With PET-MAD, by classical dynamics, we obtain for Hf5CN4 in R-3m (temperature: 1600) a mean CLTE, 300 K to 1600 K (MD, universal potential) of 8.4 ppm/°C.

With PET-MAD, by classical dynamics, we obtain for orthorhombic Rh$_{2}$Si in Pnma, #62 (temperature: 1600) a mean CLTE, 300 K to 1600 K (MD, universal potential) of 12.5 ppm/°C.

Calculations on monoclinic Ca$_{4}$Ni$_{3}$(CN)$_{2}$C in C2/m, #12 (temperature: 1600) with PET-MAD, by classical dynamics yield a mean CLTE, 300 K to 1600 K (MD, universal potential) of 16.5 ppm/°C.

With PET-OMat, by classical dynamics, we obtain for tetragonal Ta$_{4}$FeGa in P4/mcc, #124 (temperature: 1600) a mean CLTE, 300 K to 1600 K (MD, universal potential) of 9.0 ppm/°C.

Calculations on Ti$_{2}$CdC MAX phase (temperature: 1600) with PET-MAD, by classical dynamics yield a mean CLTE, 300 K to 1600 K (MD, universal potential) of 12.0 ppm/°C.

With PET-MAD, by classical dynamics, we obtain for monoclinic Ni$_{5}$Ge$_{3}$ in C2/c, #15 (temperature: 1600) a mean CLTE, 300 K to 1600 K (MD, universal potential) of 21.9 ppm/°C.

Calculations on C54 TiSi2 in Fddd (temperature: 1600) with PET-MAD, by classical dynamics yield a mean CLTE, 300 K to 1600 K (MD, universal potential) of 15.3 ppm/°C.

Calculations on TaGe in P213 (temperature: 1600) with PET-MAD, by classical dynamics yield a mean CLTE, 300 K to 1600 K (MD, universal potential) of 10.2 ppm/°C.

With PET-MAD, by classical dynamics, we obtain for alpha-Nb$_{2}$C in Pnma, #62 (temperature: 1600) a mean CLTE, 300 K to 1600 K (MD, universal potential) of 5.7 ppm/°C.

Calculations on rhombohedral Rh$_{10}$GeAs$_{4}$ in R$\bar{3}$m, #166 (temperature: 1600) with PET-MAD, by classical dynamics yield a mean CLTE, 300 K to 1600 K (MD, universal potential) of 11.8 ppm/°C.

Calculations on trigonal ZrAl$_{4}$C$_{4}$ in P$\bar{3}$m1, #164 (temperature: 1600) with PET-MAD, by classical dynamics yield a mean CLTE, 300 K to 1600 K (MD, universal potential) of 9.6 ppm/°C.

Calculations on orthorhombic Fe$_{3}$Ir$_{5}$ in Cmmm, #65 (temperature: 1600) with PET-OMat, by classical dynamics yield a mean CLTE, 300 K to 1600 K (MD, universal potential) of 11.2 ppm/°C.

Calculations on orthorhombic Zr$_{3}$GaN in Cmcm, #63 (temperature: 1600) with PET-MAD, by classical dynamics yield a mean CLTE, 300 K to 1600 K (MD, universal potential) of 9.1 ppm/°C.